DFT results

Crystal; Method; Minimum Os-Os distance [Å]
hcp Os bicrystal boundary of symmetric tilt type, GB plane (10-12), tilt axis [1-210]; r2SCAN meta-GGA; 2.56